First-principles data

With DFT-r2SCAN, we obtain for ordered PbS0.625Se0.375 in P-1 a calculated max. energy gap near EF of 0.669 eV and a calculated energy gap between occupied and unoccupied states of 0.669 eV.